DFT results

With r²SCAN, we obtain for the (101) surface of PtPd2Al [I4/mcm] (6.7 Å film) a mean distance to the nearest neighbour of 2.534 Å, a distance between the film's outermost nuclei of 4.827 Å and a shortest distance between two atoms of 2.506 Å.
With r²SCAN, we obtain for the (0001) surface of Ti3AsSe3 [P63/m] (3.5 Å film) a mean distance to the nearest neighbour of 2.444 Å, a distance between the film's outermost nuclei of 4.299 Å and a shortest distance between two atoms of 2.440 Å.